First-principles data

When the reaction Ru(CH2CHCH2)2(cod)* + H* → Ru(CH2CHCH2)(cod)* + CH3CHCH2* on Ru(0001) (cod: 1,5-cyclooctadiene) is calculated with optB88-vdW//rev-vdW-DF2 (remark: the same calculation in rev-vdW-DF2 missed its lab check), the activation barrier from reactants adsorbed at infinite separation is 1.22 eV.